r2SCAN meta-GGA run on the (20-21)[1-210] symmetric tilt grain boundary in hcp Ru, pulled along its normal at 0 K with the lateral lattice held, 44-site bicrystal 2.7 Å across at its narrowest with boundaries 13 Å apart, 450 eV cutoff finished: average lateral stress at the peak of the normal stress, tension taken as positive = 16.2 GPa, shear component of the traction on the boundary plane at the maximum normal stress = 0.6 GPa